{"formula": "Mn diffusion along the Σ11 symmetric tilt grain boundary of fcc Cu with boundary plane (332) and tilt axis [1-10]", "xc": "r2SCAN meta-GGA", "remark": "this method missed its lab check", "segregation energy relative to the most stable site in bulk Cu (negative = favourable) [eV]": -0.25}
{"formula": "Pt hopping along the Cu/TiN coincidence interface (Cu(111) ∥ TiN(111), N-terminated)", "case": "4:3 supercell match, relative rotation 30°, with the strain (-2.4% and -2.4%) applied to TiN", "xc": "RPBE", "remark": "the same calculation in r2SCAN missed its lab check; an idealized interface", "segregation energy relative to the most stable site in bulk Cu (negative = favourable) [eV]": -0.03}
{"formula": "Cl diffusion along the coincidence interface of Cu(111) with Ta-terminated rock-salt TaN(111)", "case": "13:9 supercell match, relative rotation 13.9°, with the strain (-2.3% and -2.3%) applied to TaN", "xc": "r2SCAN meta-GGA", "remark": "this method missed its lab check; an idealized interface", "segregation energy relative to the most stable site in bulk Cu (negative = favourable) [eV]": -1.03}
{"formula": "carbon diffusion along the CSL heterointerface of Cu(111) and W(110)", "case": "commensurate 10:8 supercell, rotated 5.3°, with W strained -0.3%/-2.3%", "xc": "RPBE", "remark": "the same calculation in r2SCAN missed its lab check; an idealized interface", "segregation energy relative to the most stable site in bulk Cu (negative = favourable) [eV]": -1.99}